DFT-PBEsol predicts that K2MgI4 (#65) has a bulk modulus of 11 GPa.
SevenNet-l3i5 (machine-learned potential) gives Pb4BiSbBr2 (#74) a bulk modulus of 26 GPa.
DFT-PBEsol predicts that NbZr2C2 (#71) has a bulk modulus of 188 GPa.
SevenNet-0 (machine-learned potential) gives Ti3MoMn4 (#69) a bulk modulus of 189 GPa.
DFT-PBEsol gives half-Heusler UPtSn a bulk modulus of 127 GPa.
DFT-PBEsol predicts that TlMgSbBr6 (P-31m) (remark: doubtful: it relaxed to a cell whose proportions differ from the given one's by over 8%) has a bulk modulus of 9 GPa.
MACE-MPA-0+D3(BJ) (machine-learned potential) gives NaCd2AlTe4 (I-42m) (remark: doubtful: it relaxed to a cell whose proportions differ from the given one's by over 8%) a bulk modulus of 22 GPa.
DFT-HSE06 predicts that InGaAl5P7 (#160) has a bulk modulus of 87 GPa.
PET-MAD-S 1.6 (machine-learned potential) gives CuGeSiP3 (#9) a bulk modulus of 82 GPa.
MACE-MPA-0 (machine-learned potential) gives Lu4AuCu2Ga (R-3m) a bulk modulus of 79 GPa.
DFT-r2SCAN gives Sc6In2ON (#123) a bulk modulus of 109 GPa.
SevenNet-0 (machine-learned potential) predicts that Zn2WMoN4 (#187) has a bulk modulus of 343 GPa.
PET-OMat-S (machine-learned potential) gives FeV2InN (#123) a bulk modulus of 148 GPa.
SevenNet-0 (machine-learned potential) predicts that Sn2GePb (#122) has a bulk modulus of 33 GPa.
rVV10 gives HfSHCl (R3m) a bulk modulus of 47 GPa.
MACE-MPA-0 (machine-learned potential) gives V4Cr (R-3m) a bulk modulus of 219 GPa.
DFT (LDA) gives Zn2SiSe4 (Fd-3m) a bulk modulus of 84 GPa.
optB88-vdW gives Y4Po3Te (#221) a bulk modulus of 58 GPa.
MACE-MPA-0 (machine-learned potential) predicts that HfFeAl5 (#123) has a bulk modulus of 139 GPa.
MACE-MPA-0 (machine-learned potential) gives Ag6Pd (#148) a bulk modulus of 92 GPa.
PET-MAD-S 1.6 (machine-learned potential) predicts that BeAg2SnSe4 (I-42m) has a bulk modulus of 53 GPa.
DFT-r2SCAN gives Cu5Hg (#65) a bulk modulus of 141 GPa.
DFT-r2SCAN predicts that Ta6Pt7 (R-3m) has a bulk modulus of 263 GPa.
DFT-PBEsol predicts that Li4PtO4 (#87) (remark: doubtful: the cell is unstable against strain in DFT) has a bulk modulus of 46 GPa.